compound, space group, case, functional, remark, substitution energy [eV]
RuSi4P4, P1, "lead replacing silicon (site 2 of 4), 1 in 16", HSE06, doubtful: it includes the strain energy of another functional's geometry, 1.89